With ωB97M-V/SMD//B3LYP-D4 with no outer waters, we obtain for aqueous [Ce(C4H2O4)(H2O)8]⁺ (capped square antiprismatic, doublet, ligand bound by 1 carboxyl O; ligand, in any protonation state: maleate) a Wiberg bond index (WBI) for Ce–O(carboxyl) of 0.43, a lowest Ce–OH2 Wiberg bond index of 0.25 and a highest Wiberg bond index (WBI) between Ce and a coordinated water molecule of 0.31.
With r2SCAN+rVV10, we obtain for a bilayer of α-In2Se3-type Al2Te3 (fourfold side down) sliding from AbBcA BaAcB to AbBcA CbBaC stacking (stacking listed bottom to top, anions in uppercase) (remark: not checked against measurements) a magnitude of the dipole-induced potential step across an isolated α-In2Se3-type Al2Te3 layer on this lattice of 1.431 V.
Calculations on the reaction P=O + H2 → P(H)-OH of one molecule with one P=O bond in BPSG with an atomic ratio B:P:Si = 3:2:14 (modeled as Si28B6P4O75) (at one 1.46 Å bond picked as typical, with the attacked P bonded to 4 O, and the double bond's O to 1 P) with r2SCAN on r2SCAN+rVV10 geometries (remark: barely checked against measurements; the glass is a bond-switching model; probably about 0.2 eV too low, to judge by coupled cluster on molecules) yield a transition-state energy relative to the gas-phase molecule and pristine glass of 2.23 eV and a transition-state energy above the molecule's lowest state beside the bond of 2.24 eV.
With r2SCAN, we obtain for antipolar Pbca-ZrO2 with 6.25% of the host cations replaced by calcium and 3.12% of the oxygen sites left vacant to compensate (on a (001) polar-phase template at +2% epitaxial strain, in its own energetically favored orientation, one Zr30Ca2O62 quasirandom configuration) (remark: not checked against measurements; the polar phase is strongly distorted) an energy referenced to the polar Pca21 film of -32.6 meV per formula unit.
With B2GP-PLYP-D3(BJ)//ωB97X-D3(BJ), we obtain for the gas-phase dissociative ionization e⁻ + CrO2H(NMe2) → CrO2H + NMe2⁺ (rearranged) + 2 e⁻ (remark: not checked against measurements; the double hybrid and the other functionals disagree; spin-contaminated) a thermodynamic threshold energy at 0 K of 11.69 eV.
Calculations on a Ge atom (bonded to 4 Cl, and to 2 O of the surface) of intact adsorbed GeCl4 on amorphous HfO2 with 6.7 OH per nm² (coverage 0.84 per nm²) with PBEsol ΔSCF on r2SCAN+rVV10 geometries (remark: not checked against measurements; one small patch, and a learned potential made the glass; a 3p hole stands in for the 3d one; at best metastable, as a reacted form is lower) yield a Ge 3d5/2 core-level shift with respect to Ge bound to 4 Cl atoms in gaseous GeCl4 of -2.96 eV.
Calculations on Rh [Fm-3m] (in shear on (001) along [110], other stresses relaxed) with r2SCAN (remark: past the first instability in r2SCAN) yield a d_min(Rh–Rh) at peak stress (neighbor pairs of the unstrained lattice) of 2.59 Å and a max. Rh-Rh interatomic distance at max. stress (zero-strain neighbor list) of 2.93 Å.
Calculations on a Hf dopant on an Al site complexed with H in an interstitial position (Hf(Al)–H(i)) in wurtzite aluminum nitride [P63mc, no. 186] (charge -1, spin 1/2, about C1 symmetry, nucleus: Al with 4 N at 1.87 to 1.90 Å, 5.38 Å from the atom with the most spin) with HSE06 (remark: the isotropic part lacks core polarization) yield a principal ²⁷Al hyperfine coupling of smallest magnitude of 30.0 MHz, an intermediate-magnitude principal component of A(²⁷Al) of 30.1 MHz and a ²⁷Al principal hyperfine constant Aii (largest in magnitude) of 33.8 MHz.